Computed values

Compound, Symmetry, Functional, Result
Ba₄SbOTe, "Cmcm, #63", r2SCAN+rVV10, ρλ along the worst axis 62.7 ×10⁻¹⁶ Ω m²
C4HF3N2O, P21/c, r2SCAN+rVV10, closest H–N contact distance 1.04 Å; closest C–O contact distance 1.24 Å; closest C–N contact distance 1.28 Å; closest C–F contact distance 1.32 Å
Cs2PbI2Br2, I4/mmm, r2SCAN + SOC, spin splitting ΔEVB 0.00 meV; valence-band spin-splitting constant 0.00 eV Å; magnitude of the conduction-band spin splitting 0.00 meV; spin-splitting strength α in the conduction band 0.00 eV Å
gold bismuth arsenide (AuBi₂As), "R3m, #160", r2SCAN+rVV10, closest Bi–As contact distance 2.95 Å; closest Au–Bi contact distance 2.96 Å